First-principles data

Within DFT-r2SCAN, orthorhombic Y3SiS2 (Immm) is found to have a permittivity at 633 nm (ε1) of 5.3 and a permittivity at 633 nm (ε2) of 7.4.
Within DFT-r2SCAN, UNiGa5 (P4/mmm) is found to have a field gradient Vzz (Ni) of -3.32 ×10²¹ V/m², a field gradient's asymmetry (Ni) of 0.00, a quadrupole coupling size (Ni) of 13.0 MHz and a highest NQR line (Ni) of 6.50 MHz.